[r2SCAN] Ag₃AsCa₃P₂ (P-6) (remark: doubtful: it includes the strain energy of another functional's geometry): energy of mixing ΔE_mix (reference states: CaAgAs and CaAgP, both in space group P-62m) = 3.357 meV per atom
[HSE06] Ag₃As₂Ca₃P (P-62m) (remark: doubtful: it includes the strain energy of another functional's geometry): energy of mixing ΔE_mix (reference states: CaAgAs and CaAgP, both in space group P-62m) = 7.116 meV per atom